{"compound": "Mn₃NSn", "space_group": "R3̄m", "method": "GGA-PBE", "volume [Å³ per atom]": 12.7}